First-principles data

Crystal  Symmetry  System  Theory  Result
ordered Mg0.25Zn0.75O  P-4m2, #115  +3% (001) biaxial strain, out-of-plane dimension fixed  PBEsol  elastic strain energy 17.68 meV/atom; average in-plane stress (tensile positive) 7.772 GPa
GaAl2N3  I-4m2  at 1.5 GPa  LDA  atomic volume 10.6 Å³ per atom